At the r2SCAN on HSE06 geometries level, a defect pair of titanium replacing silicon and a vacant carbon site in 4H-SiC (4H polytype, charge -1, spin 1/2, on the hexagonal site of C and the quasi-cubic site of Si, about Cs symmetry, nucleus: C with 4 Si at 1.86 to 1.89 Å, 3.61 Å from the atom with the most spin, mean of 2 alike) shows a net spin within the atom's Voronoi cell of 0.014 electrons.
According to RPBE on rescaled r2SCAN geometries, the V_Si–S complex in TiSi2 (space group Fddd, No. 70) (S next to 5 Ti and 7 Si, including the vacancy's formation, S taken from S2 gas, removed Si referred to the pure element) (remark: not checked against measurements) has an E_sol (no ZPE) of -0.41 eV and an energy of solution corrected for zero-point vibrations using r2SCAN frequencies of -0.39 eV.
At the transition-state theory on r2SCAN-D4//PBE0-D3(BJ) level, the gas-phase reaction SiMe4 + H2O → SiMe3(OH) + CH4 (remark: not checked against measurements; the barrier from the reactants' complex may be much higher) shows a decadic logarithm of the rate per molecule (s⁻¹) at T = 200 °C with 100 Pa of the co-reactant of -17.3, a decadic logarithm of the rate per molecule (s⁻¹) at T = 300 °C with 100 Pa of the co-reactant of -13.7 and a decadic logarithm of the rate per molecule (s⁻¹) at T = 400 °C with 100 Pa of the co-reactant of -11.2.
At the HSE06 on r2SCAN geometries level, a Zn atom (bonded to 4 O at 1.91 to 2.06 Å) in amorphous In-Ga-Zn oxide (In:Ga:Zn = 2:2:1) (defect-free, quenched sample 5) (remark: such values missed their lab check; a learned potential made the glass) shows a ⁶⁷Zn quadrupole coupling constant (C_Q) of 15.2 MHz.